[DD-PBE0 on HSE06 geometries] anatase TiO2 (space group I41/amd), Al on Ti's site next to Y on Ti's site, charge -1, spin 1/2, about Cs symmetry, nucleus: Ti with 6 O at 1.83 to 2.16 Å, 2.16 Å from the atom with the most spin (remark: this charge is never the stable one): isotropic part of the ⁴⁷Ti hyperfine tensor = 2.52 MHz, ⁴⁷Ti anisotropic hyperfine coupling b (A∥ = a + 2b) = -0.14 MHz, e²qQ/h of ⁴⁷Ti = 33.0 MHz, spin-up minus spin-down electron count in the atom's Voronoi cell = -0.019 electrons